First-principles data

crystal & space group & system & functional & remark & result \\
\hline
In5N4P & I-4m2 & - & MACE-MPA-0 (machine-learned potential) & - & elastic constant C44 39.53 GPa; ν (Hill average) 0.349; Vickers hardness predicted by an empirical model 4.889 GPa; longitudinal sound velocity vl (polycrystalline) 4.764 km s⁻¹; transverse acoustic velocity vT in polycrystalline form 2.295 km s⁻¹; Debye characteristic temperature from elastic data 293.9 K \\
Cd3GeTe4 & Pm-3m & - & PET-OMat-S (machine-learned potential) & without LO-TO splitting & highest Γ-point phonon frequency 110 cm⁻¹ \\
BeMnO2 & I-42d & with the lattice vectors of BeCdO2 & r2SCAN & - & modulus of rigidity (Hill average) 61.57 GPa; aggregate Young's modulus Y (VRH) 156.2 GPa; elastic constant C11 216.2 GPa; elastic constant C12 66.52 GPa; elastic constant C13 92.71 GPa; elastic constant C33 114.7 GPa \\
CsPdO6Br & P312 & - & HSE06 & - & calculated Eg (direct) 3.030 eV \\
Ag3In2 & C2/m & - & HSE12s & - & volume 21.1 A^3/atom \\
Ba2IrCuO6 & I4/m & biaxially strained by +2% in the (100) plane & HSE06 & doubtful & largest local spin magnetic moment μ_spin 1.551 μB \\
TiV2Fe & Immm & - & MACE-MPA-0 (machine-learned potential) & - & modulus of rigidity (Hill average) 60.43 GPa; aggregate Young's modulus Y (VRH) 162.1 GPa; ν (Hill average) 0.341; longitudinal sound velocity vl (polycrystalline) 6.233 km s⁻¹; transverse acoustic velocity vT in polycrystalline form 3.062 km s⁻¹; Debye characteristic temperature from elastic data 432.7 K \\
Y3PdIn5 & P-62m & - & HSE06 & - & calculated electronic band gap 0.00 eV \\
BaAu2SiS3Se & P1 & P1 order with 40% unlike pairs & r2SCAN & - & volume 25.5 A^3/atom \\
LiYbAu2P2 & P-3m1 & - & r2SCAN+rVV10 & - & E_form -0.74 eV per atom \\
VTi2Si3C6 & P3m1 & at 8 GPa & WC & - & DOS within ~0.4 eV of EF 0.297 states/eV per atom \\
MoMnAs & P-43m & +0.75% [110] uniaxial strain & r2SCAN+SOC & - & DOS within ~0.4 eV of EF 0.400 states/eV per atom \\
As4Te2S & R-3m & - & r2SCAN+D3(BJ) & - & volume 24.5 A^3/atom \\
HfCuGa2 & Cmcm & at 8 GPa & PET-MAD-S 1.6 (machine-learned potential) & - & volume 14.8 A^3/atom \\
YMn2SnSi & I4mm & - & PBEsol+DMFT & - & largest persistent d-electron local moment in the paramagnet 2.336 μB; max. d-shell μ_inst 2.853 μB \\
Pd2Ge3 & P63/mmc & - & PET-OMAD-S (machine-learned potential) & - & bulk modulus B0 117 GPa \\
CdZn7 & Fm-3m & - & r2SCAN & doubtful & density 7.672 g/cm^3 \\
MnRh2Al & P4/mmm & - & PBEsol+SOC & - & magnetic moment 1.02 μ_B/atom \\
C4H6N2Te2Ge & Pmmn & at 2 GPa & CAM-B3LYP+SOC & - & calculated Eg (direct) 5.702 eV \\
Zr5Te4 & I4/m & biaxially strained by -1.6% in the (001) plane & vdW-DF-C09 & - & calculated electronic band gap 0.00 eV \\
Cs2InF5 & P4/mmm & - & LDA & - & calculated Eg (direct) 4.932 eV \\
Nb2SnVS8 & Pmm2 & - & r2SCAN+D3(BJ) & - & E_form -0.90 eV per atom \\
CoIn2 & Fddd & at 10 GPa & LDA & - & DOS within ~0.4 eV of EF 0.872 states/eV per atom \\
Ti3MoAl2 & P4/mmm & at 2 GPa & r2SCAN & - & volume 15.8 A^3/atom \\